* hexagonal close-packed Ta: MACE-MPA-0 (machine-learned potential) structural energy difference relative to the Cccm form 151.6 meV/atom